DFT results

DFT-LDA run on AgPS in Pnma, (100) surface, 17.7 Å film (remark: doubtful: it includes the strain energy of another functional's geometry) finished: surface energy σ = 0.39 J m-2
AM05 run on Au3Ag8 in C2/m, (100) surface, 8.7 Å film (remark: doubtful: it includes the strain energy of another functional's geometry) finished: surface energy σ = 1.34 J m-2